{"compound": "Si0.5Ge0.5(100), with OH on each dimer's Si and H on its Ge, on alternate sides of the row versus methylated amorphous SiO2 (a model of SiOCH), with 2.8 Si-CH3 and 1.4 OH per nm²", "system": "initial uptake of bis(ethylcyclopentadienyl)ruthenium with no inhibitor, at 10 Pa precursor", "method": "transition-state theory on rev-vdW-DF2//r2SCAN+rVV10 (no better than guessing on published processes)", "remark": "this method missed its lab check on sticking probabilities; first steps on ideal surfaces, not a film's selectivity; one patch of a glass that a learned potential made; the limits are for a further step that takes 1 s or no time; the slab may have a lower form; this approach missed its lab check on selectivity; uptake on SiOCH may be too high; uptake on hydroxylated SiGe may be too high", "lower limit of log10 of the uptake rate on hydroxylated SiGe over that on SiOCH (150 °C)": 0.4, "upper limit of log10 of the uptake rate on hydroxylated SiGe over that on SiOCH (150 °C)": 3.4}